Simulation summary

A S atom occupying a N lattice site (S_N) (site 2 of 2) in δ3-MoN (S doping level: 12.5%) was studied in DFT-PBE, where its mean density of states in a window of roughly ±0.4 eV centred on E_F equals 0.436 states/eV per atom.
Within DFT (LDA), a N atom occupying a C lattice site (N_C) (5-fold site) in hexagonal InAl3C3 (P-6m2) (N doping level: 8.33%) is found to have a mean density of states in a window of roughly ±0.4 eV centred on E_F of 0.223 states/eV per atom.
hexagonal GeSb (P63/mmc) was studied in DFT-r2SCAN, where its mean density of states in a window of roughly ±0.4 eV centred on E_F equals 0.439 states/eV per atom.
Within DFT-PBEsol, a neutral O vacancy defect (Vac_O) (4-fold site) in tetragonal Sr2ZrRuO6 (I4/m) (30 atoms per supercell) (remark: doubtful) is found to have a mean density of states in a window of roughly ±0.4 eV centred on E_F of 0.336 states/eV per atom, a total spin moment m_s of the cell of 6 μ_B and a maximum atom-resolved spin moment of 1.216 μ_B.
Within DFT-PBE, tetragonal WCu (P4/nmm) is found to have a mean density of states in a window of roughly ±0.4 eV centred on E_F of 0.656 states/eV per atom.
orthorhombic V3CrO8 (Cmmm) was studied in DFT-PBEsol, where its mean density of states in a window of roughly ±0.4 eV centred on E_F equals 0.463 states/eV per atom, its DOS spin polarization near E_F equals 66.28 % and its maximum atom-resolved spin moment equals 1.997 μ_B.
Within optB88-vdW, hexagonal La2CoNi7Zn2 (P-6m2) is found to have a mean density of states in a window of roughly ±0.4 eV centred on E_F of 0.872 states/eV per atom, a DOS spin polarization near E_F of -24.18 % and a maximum atom-resolved spin moment of 0.849 μ_B.
Within DFT (LDA), a neutral W-on-Nb antisite (site 1 of 2) in Nb2W2SSe7 (P3m1) (48-atom cell) is found to have a mean density of states in a window of roughly ±0.4 eV centred on E_F of 0.354 states/eV per atom.
monoclinic ZrAl3 (C2/m) was studied in LAK, where its mean density of states in a window of roughly ±0.4 eV centred on E_F equals 0.239 states/eV per atom.
A neutral As-on-Ga antisite (next to 3 As and 1 Sb) in Ga3AsSb2 (P3m1) (24-atom cell) was studied in rVV10, where its mean density of states in a window of roughly ±0.4 eV centred on E_F equals 0.117 states/eV per atom.
Within r2SCAN+D3(BJ), rock-salt AlAs is found to have a mean density of states in a window of roughly ±0.4 eV centred on E_F of 0.323 states/eV per atom.
Within GFN1-xTB (tight binding), a neutral Si vacancy defect (Vac_Si) (site 1 of 9) in trigonal Si3C (P3m1) (36 atoms per supercell) is found to have a mean density of states in a window of roughly ±0.4 eV centred on E_F of 0.204 states/eV per atom.
Within DFT-PBE, a neutral Hf vacancy defect (Vac_Hf) in rhombohedral Ti3HfCN3 (R3m) (32 atoms per supercell) is found to have a mean density of states in a window of roughly ±0.4 eV centred on E_F of 0.329 states/eV per atom.
Within DFT (LDA), monoclinic Ni8Al4BiSb3 (Cm) is found to have a mean density of states in a window of roughly ±0.4 eV centred on E_F of 0.389 states/eV per atom and a ΔE_mix vs. Pmn21 Ni2AlBi and Pmn21 Ni2AlSb of 7.950 meV per atom.
A neutral Mo antisite on the Zr site (Mo_Zr) in hexagonal ZrMoS4 (P-6m2) (54 atoms per supercell) was studied in r2SCAN+D3(BJ), where its mean density of states in a window of roughly ±0.4 eV centred on E_F equals 0.198 states/eV per atom.
Within WC, NaIn (Pm-3m) is found to have a mean density of states in a window of roughly ±0.4 eV centred on E_F of 0.506 states/eV per atom.
cubic Cr3Si (Pm-3n) was studied in DFT-PBEsol, where its mean density of states in a window of roughly ±0.4 eV centred on E_F equals 0.675 states/eV per atom.
A (100)-oriented surface of white tin (Sn) (film 5.9 angstroms in thickness) was studied in DFT-PBE, where its mean density of states in a window of roughly ±0.4 eV centred on E_F equals 0.598 states/eV per atom.
Within DFT (LDA), monoclinic Si5C3Sn2 (Cm) is found to have a mean density of states in a window of roughly ±0.4 eV centred on E_F of 0.204 states/eV per atom.
Within DFT-PBEsol, orthorhombic W2MoGe2Si4 (Fmm2) is found to have a mean density of states in a window of roughly ±0.4 eV centred on E_F of 0.169 states/eV per atom.
orthorhombic ZrAlB4 (Pmmm) was studied in DFT-PBEsol, where its mean density of states in a window of roughly ±0.4 eV centred on E_F equals 0.170 states/eV per atom.
CuAl2O4 spinel was studied in DFT-PBEsol (remark: doubtful), where its mean density of states in a window of roughly ±0.4 eV centred on E_F equals 0.444 states/eV per atom and its DOS spin polarization near E_F equals -78.52 %.
rhombohedral GeSb2Te4 (R-3m) was studied in DFT-PBE, where its mean density of states in a window of roughly ±0.4 eV centred on E_F equals 0.464 states/eV per atom.
Within DFT-PBE, orthorhombic Ti2TaNiPd2Ge3 (Amm2) is found to have a mean density of states in a window of roughly ±0.4 eV centred on E_F of 0.649 states/eV per atom and a ΔE_mix vs. Amm2 Ti2TaPd3Ge3 and Amm2 Ti2TaNi3Ge3 of 2.597 meV per atom.